First-principles data

Task: estimate the r2SCAN meta-GGA result for O-vacancy defect near the interface of an amorphous Al2O3 film on amorphous SiO2 (distance to interface 2 = 0.1 Å, in a-SiO2, nearest neighbors 1 × Al, 1 × Si) (remark: one site in one model; shallow levels aren't counted; a nearby site is lower; a lower state of another sort isn't counted; includes a wider rearrangement of the stack).
Answer: thermodynamically stable charge state with EF at the valence band maximum of amorphous Al2O3 2 e and stable charge state with the Fermi level at the conduction band minimum of a-Al2O3 0.00 e

Q: What does r2SCAN meta-GGA give for an O atom (neighbours Ga at 1.81 Å (which has 3 O), In at 2.16 Å (5 O), In at 2.18 Å (6 O); 3.17 Å from the defect) at an O vacancy (charge +1; the missing O was bonded to 3 In and 1 Ga; nearest metals In at 1.8 Å, Ga at 2.0 Å, In at 2.5 Å, In at 2.6 Å and Zn at 3.2 Å) in a-InGaZnO4 (low density, 5.53 g/cc) (remark: not checked against measurements; a learned potential made the glass; this form is never the stable one in HSE06)?
A: The ¹⁷O isotropic hfcc is -31.7 MHz, the principal ¹⁷O HFCC (smallest in magnitude) is -20.2 MHz, the intermediate-magnitude principal component of the oxygen-17 hyperfine interaction is -20.4 MHz and the ¹⁷O hyperfine coupling Azz (largest-magnitude principal value) is -54.6 MHz.

Q: What does r2SCAN ΔSCF on r2SCAN+rVV10 geometries give for a surface O atom (bonded to H, and to C of the adsorbate; 1.6 Å above the adsorbate-free surface's top heavy atom) beside reacted CO2 (turned into CHO3 (with OH from the slab, on Al)) on a-Al2O3 functionalized with OH at 7.2 groups/nm² (at a coverage of 0.90/nm²) (remark: one small patch, and a learned potential made the glass; the surface is metastable, as it has a lower form; other products may be lower)?
A: The O 1s binding energy (referenced to the vacuum level of the adsorbate-free surface, calibrated to one measured line) is 539.48 eV, the O 1s CLS relative to the substrate component is 3.45 eV, the initial-state component of the O 1s binding energy shift with respect to the substrate line is 2.08 eV and the relaxation contribution to the O 1s chemical shift with respect to the substrate peak is 1.37 eV.

Task: estimate the rev-vdW-DF2 result for Me-amd* + SiH2* formation from SiH2N(C(CH3)(NCH3))(CH3)* on a (0001)-oriented Ru surface (Me-amd: N,N'-dimethylacetamidinate).
Answer: TS N···Si distance (bond cleavage) 2.41 Å, magnitude of the imaginary frequency at the transition state in the rigid-slab approximation 127 1/cm, Q_ads^TS (Bader, net) 0.03 e and ΔE_ZPE‡ for the forward reaction -0.04 eV

Q: What does rev-vdW-DF2//r2SCAN+rVV10 give for the reaction SiF4(g) → SiF3* + F* (dissociative adsorption) at two neighbouring atoms of a step's edge (bare C and bare C) on 4H-SiC(0001) with single-bilayer steps and hydrogen passivation everywhere but the reaction site (in-plane supercell area 2.62 nm²) (remark: not checked against measurements)?
A: The adsorption energy of the reactant before it reacts (negative values mean binding) is -0.19 eV and the reaction energy from separated reactants to product is -1.01 eV.

Task: estimate the DD-PBE0 on HSE06 geometries result for As on Si's site next to P on Si's site in α-quartz SiO2 (P3221) (charge +1, spin 1/2, about C1 symmetry, nucleus: O with 1 Si at 1.64 Å and 1 As at 1.72 Å, 1.72 Å from the atom with the most spin) (remark: this charge is never the stable one).
Answer: a_iso(¹⁷O) -63.5 MHz, axial component of the ¹⁷O hyperfine tensor, (A∥ − A_iso)/2 -7.17 MHz, eQV_zz/h at the ¹⁷O nucleus -8.50 MHz and Voronoi spin population of the atom 0.039 electrons

Q: What does transition-state theory on rev-vdW-DF2//r2SCAN+rVV10 give for the ligand transfer F* + SiCl3(CH3) → Cl* + SiFCl2(CH3), which hands Cl to a top Zn atom (originally bonded to 4 F and 1 O) on fluorinated wurtzite ZnO(10-10), with 11.9 F per nm² (1.34 nm² cell) (remark: r2SCAN+rVV10 missed its lab check on barriers; the surface is metastable, as it has a lower form)?
A: The log10 of the pseudo-first-order rate constant in s⁻¹ per free site, from the gas at 1 Torr and 150 °C is -2.5, the log10 of the pseudo-first-order rate constant in s⁻¹ per free site, from the gas at 1 Torr and 250 °C is -1.9, the log10 of the pseudo-first-order rate constant in s⁻¹ per free site, from the gas at 1 Torr and 350 °C is -1.5, the log10 k (k in s⁻¹) at 150 °C, starting from the adsorbed state is 4.5, the log10 k (k in s⁻¹) at 250 °C, starting from the adsorbed state is 5.9 and the log10 k (k in s⁻¹) at 350 °C, starting from the adsorbed state is 6.8.

Task: estimate the a collision-limit estimate on ωB97M(2)//PBE0-D3(BJ) result for the gas-phase reaction GeH4 → GeH3 + H (remark: not checked against measurements).
Answer: log10 of an upper bound on the high-pressure rate constant in s⁻¹ at 200 °C -22.0, log10 of an upper bound on the high-pressure rate constant in s⁻¹ at 300 °C -15.1 and log10 of an upper bound on the high-pressure rate constant in s⁻¹ at 400 °C -10.3

Q: What does RPBE on r2SCAN geometries give for vacancy-mediated migration of Li in cubic W (Im-3m, no. 229) (on the W sublattice, in a pair with one W vacancy) (remark: not checked against measurements)?
A: The migration barrier in all three dimensions is 1.65 eV, the highest saddle-point energy for solute jumps, relative to the most stable solute–vacancy pair is 0.52 eV and the impurity–vacancy binding energy (positive if attractive) is -0.01 eV.

Task: estimate the r2SCAN meta-GGA result for a Ga atom (bonded to 4 O; 3.92 Å from the defect) at an O vacancy holding one H (charge -1; as H on metal; the missing O was bonded to 3 In and 1 Ga; nearest metals Ga at 2.0 Å, In at 2.3 Å, In at 2.3 Å, In at 2.8 Å and Zn at 3.5 Å) in amorphous In-Ga-Zn oxide (In:Ga:Zn = 3:2:1) (remark: not checked against measurements; a learned potential made the glass; it may ionize in a larger cell; metals trap two of the electrons, and in HSE06 such forms are almost never as stable as charge +1; includes a lasting rearrangement of the glass; without the cell's charged background, about 0.2 eV higher per unit of positive charge; with the core hole its sign may differ).
Answer: Ga 1s binding energy shift in the initial-state approximation, relative to the Ga mean in the pristine film -0.26 eV and Ga 1s binding energy shift in the initial-state approximation, relative to the same atom without the defect -0.32 eV

Q: What does r2SCAN ΔSCF on r2SCAN+rVV10 geometries give for an O atom (in ClMoO2; bonded to Mo; accepting an H bond from N; one of 2 alike) of the adsorbed product of the step N-H* + MoO2Cl2 → N-MoO2Cl* + HCl on (10-10)-oriented AlN whose outermost Al atoms each carry one NH2 and whose outermost N atoms each carry one H (at a coverage of 1.08/nm²) (remark: its lab check passed, but had no case like this; the product may have lower forms)?
A: The O 1s binding energy (referenced to the vacuum level of the adsorbate-free surface, calibrated to one measured line) is 534.31 eV.

Task: estimate the r2SCAN meta-GGA result for a Zn atom (bonded to 5 O at 2.01 to 2.25 Å) in amorphous InGaZnO_x (In/Ga/Zn molar ratio 5/1/3) (quenched sample no. 3, free of defects) (remark: such values missed their lab check; a learned potential made the glass).
Answer: ⁶⁷Zn quadrupole coupling constant (C_Q) -10.3 MHz and asymmetry parameter η of the electric field gradient tensor 0.44